Computed values

crystal & symmetry & theory & result \\
\hline
monoclinic PbGe$_{5}$Br$_{12}$ & C2/m, No. 12 & r2SCAN+rVV10 & average partial charge on lead by Bader partitioning 1.17 e; average partial charge on germanium by Bader partitioning 0.99 e; average partial charge on bromine by Bader partitioning -0.51 e \\
monoclinic RbZn$_{2}$InBr$_{6}$ & C2/c, No. 15 & r2SCAN+rVV10 & average partial charge on rubidium by Bader partitioning 0.85 e; average partial charge on zinc by Bader partitioning 1.03 e; average partial charge on indium by Bader partitioning 0.70 e; average partial charge on bromine by Bader partitioning -0.60 e \\
monoclinic Na$_{2}$CuZnF$_{6}$ & P2$_{1}$/c, No. 14 & r2SCAN+U & average partial charge on sodium by Bader partitioning 0.91 e; average partial charge on copper by Bader partitioning 1.45 e; average partial charge on zinc by Bader partitioning 1.51 e; average partial charge on fluorine by Bader partitioning -0.80 e \\
orthorhombic MgO & Ibam, No. 72 & r2SCAN meta-GGA & average partial charge on magnesium by Bader partitioning 1.74 e; average partial charge on oxygen by Bader partitioning -1.74 e \\
orthorhombic Zr$_{2}$TaZn & Pmmm, No. 47 & r2SCAN meta-GGA & average partial charge on zirconium by Bader partitioning 0.96 e; average partial charge on tantalum by Bader partitioning -0.88 e; average partial charge on zinc by Bader partitioning -1.04 e \\
tetragonal La$_{8}$NiRh$_{5}$ & I$\bar{4}$, No. 82 & r2SCAN meta-GGA & average partial charge on lanthanum by Bader partitioning 1.21 e; average partial charge on nickel by Bader partitioning -1.38 e; average partial charge on rhodium by Bader partitioning -1.67 e \\
cubic NaBa$_{4}$B$_{3}$N$_{6}$ & Im$\bar{3}$m, No. 229 & r2SCAN meta-GGA & average partial charge on sodium by Bader partitioning 0.87 e; average partial charge on barium by Bader partitioning 1.50 e; average partial charge on boron by Bader partitioning 2.07 e; average partial charge on nitrogen by Bader partitioning -2.18 e \\
YCr2O6 & P-31m & r2SCAN+U & average partial charge on yttrium by Bader partitioning 2.34 e; average partial charge on chromium by Bader partitioning 2.13 e; average partial charge on oxygen by Bader partitioning -1.10 e \\
orthorhombic Y$_{3}$GaN & Cmcm, No. 63 & r2SCAN meta-GGA & average partial charge on yttrium by Bader partitioning 1.41 e; average partial charge on gallium by Bader partitioning -2.19 e; average partial charge on nitrogen by Bader partitioning -2.05 e \\
tetragonal Ba$_{2}$IrN$_{2}$ & I4/mmm, No. 139 & r2SCAN meta-GGA & average partial charge on barium by Bader partitioning 1.36 e; average partial charge on iridium by Bader partitioning 0.06 e; average partial charge on nitrogen by Bader partitioning -1.39 e \\
tetragonal La$_{2}$Ni$_{2}$Pt$_{5}$In & P4/mbm, No. 127 & r2SCAN meta-GGA & average partial charge on lanthanum by Bader partitioning 1.58 e; average partial charge on nickel by Bader partitioning 0.03 e; average partial charge on platinum by Bader partitioning -0.77 e; average partial charge on indium by Bader partitioning 0.66 e \\
monoclinic Na$_{3}$Mn$_{2}$InSe$_{6}$ & C2/m, No. 12 & r2SCAN meta-GGA & average partial charge on sodium by Bader partitioning 0.85 e; average partial charge on manganese by Bader partitioning 1.23 e; average partial charge on indium by Bader partitioning 1.28 e; average partial charge on selenium by Bader partitioning -1.05 e \\
cubic YScNiPt & F$\bar{4}$3m, No. 216 & r2SCAN meta-GGA & average partial charge on yttrium by Bader partitioning 1.65 e; average partial charge on scandium by Bader partitioning 1.58 e; average partial charge on nickel by Bader partitioning -1.11 e; average partial charge on platinum by Bader partitioning -2.12 e \\
orthorhombic PuCl$_{4}$ & Cmmm, No. 65 & r2SCAN+rVV10 & average partial charge on plutonium by Bader partitioning 2.24 e; average partial charge on chlorine by Bader partitioning -0.56 e \\
rhombohedral ordered Cd$_{0.5}$Zn$_{0.5}$Te$_{0.5}$Se$_{0.5}$ & R3m, No. 160 & r2SCAN+rVV10 & average partial charge on cadmium by Bader partitioning 0.76 e; average partial charge on zinc by Bader partitioning 0.66 e; average partial charge on tellurium by Bader partitioning -0.60 e; average partial charge on selenium by Bader partitioning -0.81 e \\
orthorhombic YRuZn & Pnma, No. 62 & r2SCAN meta-GGA & average partial charge on yttrium by Bader partitioning 1.59 e; average partial charge on ruthenium by Bader partitioning -1.41 e; average partial charge on zinc by Bader partitioning -0.19 e \\
Sc2Zn3Ga & Fmmm & r2SCAN meta-GGA & average partial charge on scandium by Bader partitioning 1.49 e; average partial charge on zinc by Bader partitioning -0.68 e; average partial charge on gallium by Bader partitioning -0.93 e \\
tetragonal Nb$_{8}$PdGe$_{2}$Sb$_{4}$ & I$\bar{4}$2m, No. 121 & r2SCAN meta-GGA & average partial charge on niobium by Bader partitioning 0.74 e; average partial charge on palladium by Bader partitioning -0.50 e; average partial charge on germanium by Bader partitioning -1.06 e; average partial charge on antimony by Bader partitioning -0.82 e \\
cubic Rh$_{7}$Bi & Fm$\bar{3}$m, No. 225 & r2SCAN meta-GGA & average partial charge on rhodium by Bader partitioning -0.11 e; average partial charge on bismuth by Bader partitioning 0.80 e \\
monoclinic Ca$_{3}$Au$_{7}$Ge$_{4}$ & C2/m, No. 12 & r2SCAN meta-GGA & average partial charge on calcium by Bader partitioning 1.45 e; average partial charge on gold by Bader partitioning -0.67 e; average partial charge on germanium by Bader partitioning 0.08 e \\
C20H12Br5I & P-1 & r2SCAN+rVV10 & average partial charge on carbon by Bader partitioning -0.03 e; average partial charge on hydrogen by Bader partitioning 0.08 e; average partial charge on iodine by Bader partitioning 0.15 e; average partial charge on bromine by Bader partitioning -0.10 e \\
monoclinic Ni$_{4}$Cu$_{2}$Si$_{7}$ & C2/m, No. 12 & r2SCAN meta-GGA & average partial charge on nickel by Bader partitioning -0.95 e; average partial charge on copper by Bader partitioning 0.07 e; average partial charge on silicon by Bader partitioning 0.52 e \\
Ba2CuIn4Ga3 & P-4m2 & r2SCAN meta-GGA & average partial charge on barium by Bader partitioning 1.23 e; average partial charge on copper by Bader partitioning -0.40 e; average partial charge on indium by Bader partitioning -0.18 e; average partial charge on gallium by Bader partitioning -0.45 e \\
orthorhombic CuSn$_{3}$As$_{4}$ & Pmn2$_{1}$, No. 31 & r2SCAN+rVV10 & average partial charge on copper by Bader partitioning 0.22 e; average partial charge on tin by Bader partitioning 0.73 e; average partial charge on arsenic by Bader partitioning -0.60 e \\
cubic MgPdAuSn & F$\bar{4}$3m, No. 216 & r2SCAN meta-GGA & average partial charge on magnesium by Bader partitioning 1.63 e; average partial charge on palladium by Bader partitioning -0.85 e; average partial charge on gold by Bader partitioning -1.20 e; average partial charge on tin by Bader partitioning 0.42 e \\
beta-TiBr3 & P63/mcm & r2SCAN+U+rVV10 & average partial charge on titanium by Bader partitioning 1.77 e; average partial charge on bromine by Bader partitioning -0.59 e \\
tetragonal HfCo$_{2}$Zn & P4/mmm, No. 123 & r2SCAN meta-GGA & average partial charge on hafnium by Bader partitioning 1.41 e; average partial charge on cobalt by Bader partitioning -0.65 e; average partial charge on zinc by Bader partitioning -0.11 e \\
monoclinic LaNiGa & P2$_{1}$/c, No. 14 & r2SCAN meta-GGA & average partial charge on lanthanum by Bader partitioning 1.32 e; average partial charge on nickel by Bader partitioning -0.83 e; average partial charge on gallium by Bader partitioning -0.49 e \\
tetragonal Hf$_{3}$FePt$_{12}$ & P4/mmm, No. 123 & r2SCAN meta-GGA & average partial charge on hafnium by Bader partitioning 2.00 e; average partial charge on iron by Bader partitioning 1.05 e; average partial charge on platinum by Bader partitioning -0.59 e \\
V5Cr4Fe & P4/mmm & r2SCAN meta-GGA & average partial charge on vanadium by Bader partitioning 0.52 e; average partial charge on chromium by Bader partitioning -0.43 e; average partial charge on iron by Bader partitioning -0.87 e \\
rhombohedral Ca$_{2}$Ir$_{3}$O$_{8}$ & R$\bar{3}$m, No. 166 & r2SCAN meta-GGA & average partial charge on calcium by Bader partitioning 1.62 e; average partial charge on iridium by Bader partitioning 1.72 e; average partial charge on oxygen by Bader partitioning -1.05 e \\
orthorhombic Sc$_{3}$Sb$_{2}$Se & Immm, No. 71 & r2SCAN meta-GGA & average partial charge on scandium by Bader partitioning 1.60 e; average partial charge on antimony by Bader partitioning -1.65 e; average partial charge on selenium by Bader partitioning -1.48 e \\